Crystal  Space group  Method  Density-of-states mass of conduction electrons [m₀]  N_c at 300 K [cm^-3]  Energy of the next conduction band above the lowest one [eV]  Hole effective mass m_h* [m₀]  Density-of-states mass m_d* for holes [m₀]  Effective density of states at the valence band edge at 300 K [cm^-3]
monoclinic HoPtF7  P21/c  r2SCAN  8.6  6.3e+20  0.00  7.6  13  1.2e+21
monoclinic La4Rh4O11  Pm  r2SCAN  3.6  1.7e+20  0.51  0.28  1.4  4.3e+19
monoclinic Rb3Nd2AcS6  C2/m  r2SCAN+rVV10  1.2  3.4e+19  0.41  1.3  2.2  8.1e+19
rhombohedral Cs2NaAu3F12  R-3  r2SCAN  26  3.3e+21  0.00  6.5  15  1.5e+21